{"formula": "Ti2NH2", "sg": "P-3m1", "xc": "DFT-PBEsol", "logarithmic average phonon frequency ω_log [meV]": 41.5, "clean-limit London penetration depth [nm]": 40, "intrinsic coherence length ξ_0 [nm]": 866, "λ × mean-squared phonon energy [meV²]": 1507}
{"formula": "KAg3S2", "sg": "P-3m1", "xc": "DFT-r2SCAN", "remark": "without LO-TO splitting", "highest phonon wavenumber at q = 0 (without LO–TO splitting) [cm-1]": 353}
{"formula": "Na5Sn", "sg": "F-43m", "xc": "DFT-r2SCAN", "formation energy per atom [eV atom⁻¹]": 0.01}
{"formula": "Ni4Ba3P4H2", "sg": "I4/mmm", "xc": "DFT-r2SCAN", "v_F (rms) [10⁵ m/s]": 4.39, "middle plasma frequency divided by the lowest": 6.6}
{"formula": "tetragonal TaNaO3", "xc": "DFT-r2SCAN", "density [g cm⁻³]": 7.05, "energy relative to competing phases [meV atom⁻¹]": 8, "cohesive energy [eV atom⁻¹]": 6.40, "expt.": "TaNaO3 (Pnma): density 7.127 g/cm³ (single crystal)"}
{"formula": "ThBC", "sg": "C2/m", "xc": "linear response in PBEsol", "electron-phonon coupling parameter λ_el-ph": 0.60}
{"formula": "ThBiSe", "sg": "P4/nmm", "xc": "r2SCAN+rVV10", "mean atomic volume [Å3/atom]": 27.9}
{"formula": "Al2LiSe3I", "sg": "Cm", "xc": "r2SCAN+rVV10", "density [g cm⁻³]": 3.86, "energy relative to competing phases [meV atom⁻¹]": 30, "cohesive energy [eV atom⁻¹]": 3.74}
{"formula": "TiBaO3", "sg": "I-43m", "xc": "DFT-r2SCAN", "formation energy per atom [eV atom⁻¹]": -3.40, "expt.": "TiBaO3 (P4mm): formation enthalpy -1659.8 kJ/mol (298 K)"}
{"formula": "CdLiBS3", "sg": "Cc", "xc": "DFT-r2SCAN", "density [g cm⁻³]": 3.13, "cohesive energy [eV atom⁻¹]": 3.79}
{"formula": "Si3P2", "sg": "C2/m", "xc": "DFT-HSE06", "calculated direct gap E_g^dir [eV]": 0.57}
{"formula": "Sr2VO5H", "sg": "P2_1/c", "xc": "DFT-r2SCAN", "formation energy per atom [eV atom⁻¹]": -2.81}
{"formula": "Al3AuRu2", "sg": "P4/mmm", "xc": "DFT-r2SCAN", "width of the photon-energy range with indefinite permittivity [eV]": 0.00, "CIELAB chroma": 5, "L*": 73, "a* (CIE 1976 L*a*b*)": -4, "b*": 3, "plasma energy (minimum over polarisation directions) [eV]": 4.26}
{"formula": "BaCdTiSe4", "sg": "I-4", "xc": "DFT-r2SCAN", "mean atomic volume [Å3/atom]": 30.8}
{"formula": "HoO4I", "sg": "Pca2_1", "xc": "r2SCAN+D4", "formation energy per atom [eV atom⁻¹]": -1.96}
{"formula": "Sr2PdH4", "sg": "Pnma", "case": "temperature: 600, bands: hse06, doping: 21", "xc": "Boltzmann transport at a constant relaxation time (r2SCAN's bands fitted to HSE06's, with spin-orbit coupling)", "thermopower at 600 K for hole doping of 10²¹ cm⁻³ within the constant scattering time approximation [μV/K]": 100, "conductivity mass for p-type doping of 10²¹ cm⁻³ at 600 K [m_e]": 1.80, "hole complexity factor at 600 K and p = 10²¹ cm⁻³": 1.0, "maximum p-type power factor at 600 K (τ = 10 fs) [μW/(cm K²)]": 18.4, "maximum p-type power factor along the best axis at 600 K (τ = 10 fs) [μW/(cm K²)]": 24.8, "ratio of the maximum p-type power factor along the best axis to the worst-axis power factor at the same carrier concentration and 600 K": 2.1}
{"formula": "BiAgCa", "sg": "P6_3mc", "xc": "DFT-r2SCAN", "net spin moment [μ_B/atom]": 0.00}
{"formula": "Cu3K3As2", "sg": "R-3m", "case": "temperature: 600, doping: 20", "xc": "r2SCAN with spin-orbit coupling", "conductivity effective mass at an electron concentration of 10²⁰ cm⁻³ and 600 K [m_e]": 0.47, "doping-optimized n-type power factor at 600 K for a 10 fs scattering time [μW/(cm K²)]": 42.7, "maximum n-type power factor along the best axis at 600 K (τ = 10 fs) [μW/(cm K²)]": 53.5, "hole m*_cond at p = 10²⁰ cm⁻³ and 600 K [m_e]": 1.84, "maximum p-type power factor at 600 K (τ = 10 fs) [μW/(cm K²)]": 32.4, "maximum p-type power factor along the best axis at 600 K (τ = 10 fs) [μW/(cm K²)]": 39.5}
{"formula": "Rh2Ru2ScY", "sg": "Imm2", "xc": "r2SCAN with the coupling to phonons", "Sommerfeld constant γ from r2SCAN [mJ/(mol K²)]": 16.12}
{"formula": "AuCuBr4", "sg": "I-4", "xc": "r2SCAN+rVV10", "calculated direct gap E_g^dir [eV]": 0.65}
{"formula": "ZnZrNb2O8", "sg": "P2", "xc": "r2SCAN+rVV10", "density [g cm⁻³]": 5.64, "energy relative to competing phases [meV atom⁻¹]": 19, "cohesive energy [eV atom⁻¹]": 6.62}
{"formula": "Rb2SnI6", "sg": "Fm-3m", "xc": "r2SCAN+rVV10 with independent particles and HSE06's gap, at long wavelengths", "IPA birefringence Δn(0) in the static limit": 0.000, "index of refraction n(λ → ∞) at the independent-particle level": 2.18}
{"formula": "scheelite-type BaMoO4", "sg": "I41/a", "xc": "DFT-HSE06", "calculated E_gap [eV]": 5.73, "expt.": "optical gap 4.5 eV (scheelite, powder, ball-milled 5 h at 500 rpm, crystallite size 24 nm, UV-Vis absorption)"}
{"formula": "BaO", "sg": "P63/mmc", "xc": "DFT-r2SCAN", "density [g cm⁻³]": 5.12, "cohesive energy [eV atom⁻¹]": 5.16, "expt.": "BaO (Fm-3m): cohesive energy 235 kcal/mol, or 5.1 eV per atom (six-coordinate structure); BaO (cubic, Fm-3m): density 5.992 g/cm³ (single crystal, 298 K)"}